Calculated properties

SnSSe (space group P-3m1, #164), Ta(Sn), (0001) biaxial strain ε∥ = -0.8% (ordered-cell indexing), 12.5% Ta; PBE+D3(BJ) (remark: doubtful: the moment doesn't fit the electron count, so bands are partly filled on this k-mesh); total spin magnetic moment of the cell: 0.555 μB; maximum site-projected spin moment: 0.158 μB